DFT results

| Formula | System | Method | Remark | M_tot (spin) for charge state -2 [Bohr magnetons] | Nearest Si–Si spacing across the vacancy for q = -2 [Å] |
|---|---|---|---|---|---|
| a C vacancy near the interface of SiO2 on 4H-SiC(11-20) | 5.3 Å into the 4H-SiC from interface 1, at a site bonded to 4 Si | HSE06 hybrid DFT | one site in one model | 0.00 | 2.44 |